With HSE06 hybrid DFT, we obtain for Y at the Zr position (Y_Zr) in monoclinic ZrO₂ [No. 14] (charge 0, spin 1/2, about C1 symmetry, nucleus: Zr with 7 O at 2.06 to 2.19 Å, 2.19 Å from the atom with the most spin) (remark: a lower, rearranged state exists) a quadrupole coupling eQVzz/h of ⁹¹Zr of -28.0 MHz, a field-gradient asymmetry η of 0.58, a net spin on the atom (in its Voronoi cell) of -0.014 electrons, a net s spin on the atom (in its PAW sphere) of -0.003 electrons, a net p spin on the atom (in its PAW sphere) of -0.001 electrons and a net d spin on the atom (in its PAW sphere) of -0.011 electrons.